crystal  symmetry  method  calculated minimum direct band gap [eV]  harmonic mean of the directional hole effective masses [m₀]
monoclinic Cd4 Mg2 S1 Se4 Te1  Cm, #8  M06-SX  2.102  0.382